Compound  Theory  Shortest distance across [Å]
C2/m NbSb2 (001)/F-43m GaAs (100) interface  r2SCAN+rVV10  2.46